CaYCuSe3 (Cmcm)
functional: PBEsol
hole eff. mass (directional harmonic avg.): 0.531 m₀

tetragonal Cu2InPSe4 (I-42m, No. 121)
functional: r2SCAN+D4+SOC
remark: doubtful: the gap is so narrow that the bands may be inverted
hole eff. mass (directional harmonic avg.): 2.076 m₀

RbNaBe2P2 (P4mm)
functional: r2SCAN+D4
remark: doubtful
hole eff. mass (directional harmonic avg.): 0.449 m₀

trigonal PtHfTiSe6 (P312, No. 149)
functional: r2SCAN
hole eff. mass (directional harmonic avg.): 0.348 m₀

rhombohedral InLaTe2 (R3m, No. 160)
functional: vdW-DF
hole eff. mass (directional harmonic avg.): 0.322 m₀

tetragonal Ga2AuCuS4 (I-4, No. 82)
functional: r2SCAN+rVV10
hole eff. mass (directional harmonic avg.): 0.424 m₀

tetragonal ordered Sn0.2Si0.8C (I-4m2, No. 119)
functional: GFN1-xTB (tight binding)
hole eff. mass (directional harmonic avg.): 0.795 m₀
Voigt–Reuss–Hill shear modulus: 119.7 GPa
Young's modulus (Voigt–Reuss–Hill average): 298.4 GPa
c11: 409.0 GPa
c12: 57.39 GPa

orthorhombic Ge2AlTaO6 (Pmm2, No. 25)
functional: MS-PBEl
remark: doubtful
hole eff. mass (directional harmonic avg.): 0.687 m₀

monoclinic SnCdAg2S3Se (Cm, No. 8)
functional: r2SCAN
hole eff. mass (directional harmonic avg.): 0.279 m₀

In5AlP6 (Pmm2)
functional: PBEsol
hole eff. mass (directional harmonic avg.): 0.176 m₀
Voigt–Reuss–Hill shear modulus: 34.18 GPa
Young's modulus (Voigt–Reuss–Hill average): 88.17 GPa
VRH Poisson's ratio: 0.290
HV (empirical estimate): 5.161 GPa

cubic Be4Se3O (P-43m, No. 215)
functional: rMGGAC
hole eff. mass (directional harmonic avg.): 0.507 m₀

orthorhombic HfCd5MgO8 (Immm, No. 71)
functional: PBEsol
hole eff. mass (directional harmonic avg.): 0.806 m₀
Voigt–Reuss–Hill shear modulus: 46.33 GPa
Young's modulus (Voigt–Reuss–Hill average): 123.8 GPa
highest Γ-point phonon frequency of the simulation cell: 590.9 1/cm
energy relative to the composition-weighted average of Mg6HfO8 and Cd6HfO8 in their Fm-3m forms: 21.64 meV atom⁻¹
VRH Poisson's ratio: 0.336

trigonal RbCs2I3 (P-3m1, No. 164)
functional: r2SCAN
hole eff. mass (directional harmonic avg.): 1.311 m₀

MgTiIrIn (F-43m)
functional: PBEsol
hole eff. mass (directional harmonic avg.): 0.717 m₀
Voigt–Reuss–Hill shear modulus: 43.42 GPa
Young's modulus (Voigt–Reuss–Hill average): 118.6 GPa
c11: 170.2 GPa
c12: 136.7 GPa

tetragonal ordered BeSn0.5Ge0.5As2 (I-4, No. 82)
functional: mBEEF
hole eff. mass (directional harmonic avg.): 0.192 m₀

AgInP2Se5S (P1)
functional: rVV10
remark: doubtful
hole eff. mass (directional harmonic avg.): 0.778 m₀